Simulation summary

| crystal | symmetry | functional | remark | total magnetic moment per atom [Bohr magnetons per atom] |
|---|---|---|---|---|
| orthorhombic PdSn | - | r²SCAN | - | 0.00 |
| Cs$_4$SeTe$_3$ | #65 | r2SCAN+rVV10 | - | 0.00 |
| N$_{17}$Zr$_{16}$ | #2 | r²SCAN | - | 0.00 |
| H$_2$MgO$_4$Pt | #84 | r²SCAN | - | 0.00 |
| Ba4Bi2Se | I-42d | r2SCAN+rVV10 | - | 0.00 |
| BiO$_4$Re | #63 | r²SCAN | the magnetic order is undecided | 0.00 |
| RbMoS2 | P21/m | r²SCAN | - | 0.00 |
| NScTi | #65 | r²SCAN | - | 0.00 |
| Ir2SbAsS2 | R3 | r2SCAN+rVV10 | - | 0.00 |
| Ag$_2$Cs$_2$P$_5$Rb$_{11}$ | #194 | r2SCAN+rVV10 | - | 0.00 |
| CaPdTl$_2$ | #63 | r²SCAN | - | 0.00 |
| BaIn$_2$OSc$_2$ | #123 | r²SCAN | - | 0.00 |
| Sc4ZrNb3Al6 | P6mm | r²SCAN | - | 0.00 |
| Al$_5$As$_3$S$_3$ | #26 | r2SCAN+rVV10 | - | 0.00 |
| AsB$_6$N$_4$ | #147 | r²SCAN | - | 0.00 |
| B$_8$Bi$_2$Sc$_5$ | #187 | r2SCAN+rVV10 | - | 0.00 |
| GeNbTh | #129 | r²SCAN | - | 0.00 |
| GaNi$_4$Zn$_3$ | #139 | GGA-PBEsol | - | 0.00 |
| Ba$_2$H$_4$Ni | #62 | r2SCAN+rVV10 | - | 0.00 |
| Al2GeSe | I-42d | HSE06+D3 | - | 0.00 |
| Cu$_9$InMg$_2$Sn$_4$Te$_{16}$ | #81 | r²SCAN | - | 0.00 |
| AlMg$_{12}$Sc$_5$ | #157 | r²SCAN | the magnetic order is undecided | 0.00 |
| Li8Ti12B32F | R-3m | r²SCAN | - | 0.00 |
| CsScSeTe | #15 | r2SCAN+rVV10 | - | 0.00 |